Computed values

We ran r2SCAN on hexagonal ordered Sn0.5Ge0.5 in P6_3mc (uniaxial strain ε = +1.6% along [11-20]) and found that its strain energy per atom is 2.164 meV/atom and its uniaxial normal stress (compression negative) is 1.492 GPa. We ran SevenNet-l3i5 (machine-learned potential) on hexagonal ordered W0.5Mo0.5PI in P-6m2 (remark: doubtful: it includes the strain energy of another functional's geometry) and found that its enthalpy of formation is 0.2 eV atom⁻¹. When monoclinic bismuth sodium titanate in C2/m is calculated with CHGNet 0.3.0 (machine-learned potential), the atomic volume is 16 A^3/atom. When manganese aluminum boride MAB phase is calculated with PBE, the enthalpy of formation is -0.5 eV atom⁻¹. We ran PBE on monoclinic ordered Sn1.5GeSi0.5N4 in Pm (uniaxial strain ε = +1.5% along [100]) and found that its average electron effective mass is 0.19 m_0. When triclinic K2 Mn3 Na2 O6 in P-1 is calculated with PBE+U, the a-axis lattice constant is 4.643 Å, the unit-cell parameter b is 6.173 Å and the c-axis length is 8.384 Å. We ran PBE0@PBE on trigonal S1 Se1 Sn1 in P3m1 (uniaxial strain ε = +1.2% along [1-100]) and found that its calculated direct band gap is 2.304 eV. We ran RPBE on tetragonal ordered W0.75Mo0.25O3 in P4/mmm and found that its calculated bandgap energy is 0.2 eV. When Cd4S3Se in Cm (at 6 GPa) is calculated with PET-OMAD-S (machine-learned potential), the atomic volume is 23 A^3/atom. When a sheet of AlN is calculated with r2SCAN, the calculated direct band gap is 4.167 eV. When Li2TaPO6 in R3 is calculated with CHGNet 0.3.0+D3(BJ) (machine-learned potential) (remark: without LO-TO splitting), the highest phonon wavenumber at q = 0 (without LO–TO splitting) is 815 cm-1. We ran r2SCAN on orthorhombic barium manganese fluoride in Cmc2_1 and found that its magnetic moment is 0.0 Bohr magnetons per atom. When orthorhombic ordered Ba0.5Sr0.5ZrO3 in Imm2 (uniaxial strain ∥ [001]: +2.4%, transverse dimensions constant) is calculated with r2SCAN, the calculated direct band gap is 3.933 eV. When rhombohedral Au4 Bi1 In1 in R3 (uniaxial strain ε = -1.5% along [0001]) is calculated with LDA, the uniaxial normal stress (compression negative) is -1.204 GPa. We ran PBEsol on a sheet of MnFeP2S6 and found that its a-axis lattice constant is 5.865 Å, its average distance from each atom to its closest neighbor is 2.133 Å and its distance between the outermost atomic planes is 3.126 Å. When tetragonal Hf1 Nb1 O8 V1 Zr1 in I-4 is calculated with r2SCAN+D3(BJ), the magnetic moment is 0.2 Bohr magnetons per atom. When hexagonal B2 N1 P1 in P-6m2 is calculated with SevenNet-l3i5+D3(BJ) (machine-learned potential) (remark: doubtful: it relaxed to a cell whose proportions differ from the given one's by over 8%; without LO-TO splitting), the highest phonon wavenumber at q = 0 (without LO–TO splitting) is 1198 cm-1. When a 2D slab of indium monoselenide is calculated with PBEsol, the valence band maximum below the vacuum level is 6.0 eV. We ran PBEsol on 15R-silicon carbide (+2.4% (0001) biaxial strain, out-of-plane dimension fixed) and found that its average distance from each atom to its closest neighbor is 1.903 Å, its minimum distance from C to its nearest neighbors is 1.900 Å and its longest C bond length in the first coordination shell is 1.924 Å. We ran PBEsol on CaBe2Ge2-type SrPt2As2 and found that its atomic volume is 20 A^3/atom. When orthorhombic ordered Sn0.5Si1.5GeC in Pmm2 is calculated with GFN1-xTB (tight binding), the bulk modulus B is 116 GPa. We ran PBE on Ag4V2O7 in P-3m1 and found that its atomic volume is 17 A^3/atom. When tetragonal Al1 Ga2 Sb3 in I-4m2 is calculated with r2SCAN, the calculated direct band gap is 0.738 eV. When CaNi4Sn2 in I4/mcm is calculated with PBE, the largest on-site spin moment is 0.000 μ_B. When rhombohedral Ag1 Hf2 O6 Sb1 in R3 (keeping the AgSbTi2O6 lattice) is calculated with PBE (remark: doubtful: the result may have an error that comes from the set-up or the analysis), the mean first-shell distance at the Hf site is 2.028 Å. When orthorhombic Ni1 Pd1 Pt1 Ru3 in Pmm2 (+2% (001) biaxial strain, out-of-plane dimension fixed) is calculated with rSCAN, the DOS within ~0.2 eV of EF is 1.498 states/eV per atom. We ran r2SCAN on monoclinic Pb2 Se6 Sn1 Zr1 in Cm ([100]–[010] shear strain: +2.25%) and found that its average distance from each atom to its closest neighbor is 2.595 Å, its minimum distance from Sn to its nearest neighbors is 2.479 Å and its longest Sn bond length in the first coordination shell is 2.634 Å. We ran r2SCAN on a sheet of Sn2SSe3 (remark: doubtful) and found that its valence band maximum below the vacuum level is 6.4 eV. We ran HSE06@PBE on a sheet of BiSbTe3 (+3% biaxial strain in its plane) and found that its calculated bandgap energy is 0.9 eV. When trigonal Cs1 F6 Ge1 Rb1 in P3m1 is calculated with HSE06@PBE, the calculated direct band gap is 8.103 eV. We ran PBEsol on monoclinic ordered NbAs0.25P0.75 in Cm ((100)-plane biaxial strain: +1.6%) (remark: doubtful) and found that its DOS within ~0.2 eV of EF is 0.161 states/eV per atom. When tetragonal Ag1 Cd3 Co1 Pd3 in P4mm is calculated with PET-OMat-S (machine-learned potential), the C44 is 42.84 GPa.